DFT results

Calculations on an O atom (bonded to 3 In and 1 Ga; 3.43 Å from the defect) at interstitial H (charge -1; as a hydroxyl; nearest metals Ga at 2.2 Å, Ga at 2.5 Å, Ga at 2.7 Å, Zn at 2.8 Å and In at 3.0 Å) in amorphous InGaZnO4 with r2SCAN (remark: not checked against measurements; a learned potential made the glass; metals trap two of the electrons, and in HSE06 such forms are almost never as stable as charge +1; includes a lasting rearrangement of the glass; without the cell's charged background, about 0.2 eV higher per unit of positive charge; with the core hole its sign may differ) yield an initial-state O 1s core-level binding energy shift relative to the O average in the defect-free film of 0.10 eV and an O 1s binding energy shift without final-state effects, relative to the same atom in the absence of the defect of -0.14 eV.